At the HSE06 level, Zn5CaSe6 [C2/m] shows a calculated direct band gap of 1.795 eV.